{"formula": "silicon-I", "case": "Au–C complex (Au_Si–Cᵢ), charge -2, Cs symmetry, local vibrational mode: the 2nd highest of 2", "xc": "RPBE at r²SCAN's lattice", "harmonic wavenumber (64-site cell, one k-point) [cm-1]": 692}
{"formula": "α-cristobalite SiO2(101) with 4.9 NH2 per nm²", "case": "band of the antisymmetric N-H stretch of weakly hydrogen-bonded NH2 bonded to Si (3 modes per cell) at the reacting site before the step N-H* + Hf(NEtMe)4 → N-Hf(NEtMe)3* + HNEtMe, 1.6 nm² cell", "xc": "PBEsol", "remark": "such values missed their lab check in r2SCAN+rVV10; one of several forms of this termination", "harmonic wavenumber (intensity-weighted mean) [cm-1]": 3506}